Simulation summary

A neutral S vacancy (site 1 of 4) in Ca2GeS4 [P21] (28-atom cell) was studied in HSE12, where its calculated widest gap near the Fermi level equals 3.400 eV and its calculated gap between filled and empty levels equals 3.400 eV.
the RuPtNi2Al4 (110) surface [P4mm] (8.5 Å thick layer) was studied in r²SCAN+rVV10, where its density of states within about 0.2 eV of the Fermi level equals 0.370 states/eV per atom.
Within TM, the RuN2 (100) surface [Pnnm] (4.1 Å thick layer) is found to have a work function of 4.8 eV.
Within rVV10, ThOI2 [R3m] is found to have a volume of 29 Å³/atom.